First-principles data

compound, space group, case, functional, remark, result
rock-salt HfN, "Fm-3m, No. 225", "substitutional rhodium on the hafnium site, 1 out of 16", PBEsol+SOC, doubtful, density of electronic states g(E) within roughly 0.4 eV on either side of the Fermi level 0.401 states/eV per atom; net spin magnetic moment per cell 0.000 Bohr magnetons; largest on-site spin moment 0.000 Bohr magnetons
Sc3In2AlN6, "P-3m1, No. 164", -, r2SCAN meta-GGA, -, a 3.192 Å; lattice constant c 15.42 Å
Mg9Si5, "P63/m, No. 176", "substitutional cobalt on the magnesium site (4-fold site), 1 out of 18", HSE12, -, density of electronic states g(E) within roughly 0.4 eV on either side of the Fermi level 0.165 states/eV per atom
Co4Ga3Ge, "P4/mmm, No. 123", "(110) surface plane, 8.0 Å slab", GGA-PBEsol, -, mean nearest-neighbour distance 2.397 Å; height difference between the highest and lowest nuclei in the film 6.504 Å; shortest interatomic contact 2.310 Å
Sn3SeTe2, "P-3m1, No. 164", "substitutional sulfur on the selenium site, 1 out of 4", HSE06 hybrid DFT, doubtful: it includes the strain energy of another functional's geometry, energy of substitution 0.11 eV
O3-NiO2, -, "two-dimensional (2D) nanosheet, 3-layer-thick film", HSE06+D3, -, calculated lowest direct band-gap energy E_dir 2.954 eV
ordered PtSe1.5Te0.5, "Pm, No. 6", "two-dimensional (2D) nanosheet, 2-layer-thick film", r²SCAN+D3(BJ)+SOC, doubtful, EA 4.22 eV
Co4N, Pm-3m, "Cl substituting for N, 1 in 8", r2SCAN meta-GGA, doubtful: it includes the strain energy of another functional's geometry, energy of substitution 2.35 eV